Within r2SCAN+rVV10, C10H6CuN6O8 (P-1) is found to have an E_f of -0.25 eV atom⁻¹.
LaPd7Bi2 (I4/mmm) was studied in DFT (r2SCAN), where its E_f equals -0.41 eV atom⁻¹.
CsInNpCl6 (P312) was studied in r2SCAN+rVV10, where its E_f equals -1.98 eV atom⁻¹.
Within r2SCAN+rVV10, monoclinic ScIBr (P21/m, monoclinic) is found to have an E_f of -1.54 eV atom⁻¹.
monoclinic TlSrBr3 (P21/m, monoclinic) was studied in r2SCAN+rVV10, where its E_f equals -1.78 eV atom⁻¹.
Within DFT (r2SCAN), monoclinic K3HS2O8 (C2/c, monoclinic) is found to have an E_f of -1.86 eV atom⁻¹.
Within r2SCAN+rVV10, rhombohedral Cs5CuBi2 (R-3m, rhombohedral) is found to have an E_f of -0.45 eV atom⁻¹.
rock-salt TbBi was studied in r2SCAN+rVV10, where its E_f equals -1.15 eV atom⁻¹.
monoclinic MgCoP2O7 (P21/c, monoclinic) was studied in r2SCAN+U, where its E_f equals -2.50 eV atom⁻¹.
Measurements on WO3 (P21/c) find a formation enthalpy of -201.45 kcal/mol (298 K, yellow form). rhombohedral WO3 (R-3c, rhombohedral) was studied in DFT (r2SCAN), where its E_f equals -2.27 eV atom⁻¹.
orthorhombic BaRh2In3 (Cmcm, orthorhombic) was studied in DFT (r2SCAN), where its E_f equals -0.56 eV atom⁻¹.
RhPd2Al2 (Cmmm) was studied in DFT (r2SCAN), where its E_f equals -0.89 eV atom⁻¹.
monoclinic MnCo3B4 (Pm, monoclinic) was studied in DFT (r2SCAN), where its E_f equals -0.28 eV atom⁻¹.
Within r2SCAN+rVV10, C15H19ClO3 (P-1) is found to have an E_f of -0.25 eV atom⁻¹.
cubic ScRhAgIn (F-43m, cubic) was studied in DFT (r2SCAN), where its E_f equals -0.55 eV atom⁻¹.
NaEu(SO4)2 (P21/m) was studied in DFT (r2SCAN), where its E_f equals -2.09 eV atom⁻¹.